Crystal  Case  Method  Remark  Result
α-cristobalite SiO2 cut along the (101) plane and hydroxylated to 4.9 Q³ Si–OH groups per nm²  etch step (*O)SiF3 + CH2F2(g) → *OCH2F + SiF4(g) (CH2F2 breaking the last Si-O back bond; once the site has reacted with 2 HF), 1.63 nm² surface cell  RPBE//r2SCAN+rVV10  not checked against measurements  adsorption energy before reaction (negative if bound) 0.02 eV; reaction energy (from the separated reactants to the separated products) -0.18 eV; reaction energy (from the separated reactants to the separated products, at the best site found) -0.29 eV; reaction energy (from the separated reactants to the adsorbed products, before desorption) 0.08 eV; desorption energy of the gaseous product -0.26 eV
amorphous InGaZnO4  Zn atom (neighbours O at 1.85, 1.86 and 2.04 Å; nearest metal Ga at 2.94 Å; 2.52 Å from the defect) at an O vacancy (charge +2; the missing O was bonded to 2 In, 1 Ga and 1 Zn; nearest metals Zn at 2.5 Å, In at 2.5 Å, Ga at 2.7 Å, In at 2.8 Å and Zn at 3.1 Å)  r2SCAN meta-GGA  not checked against measurements; a learned potential made the glass; without the cell's charged background, about 0.2 eV higher per unit of positive charge; with the core hole its sign may differ  initial-state Zn 1s binding-energy shift (relative to its element's mean in the defect-free film) 0.67 eV; initial-state Zn 1s binding-energy shift (relative to the same atom without the defect) 0.87 eV